Computed values

r2SCAN+rVV10 gives the reaction S-S + CH3OH → S-OCH3 + H-S of one molecule with one S-S bond in GeS$_{2}$ glass (at one 2.06 Å bond picked for a low product, with the attacked S bonded to 1 S and 1 Ge, and the leaving S to 1 S and 1 Ge at an angle of 95° to the bond, before the molecule comes) (remark: a learned potential made the glass) a Bader charge on the attacked S atom of -0.32 e and a partial charge (Bader) on the leaving S of -0.32 e.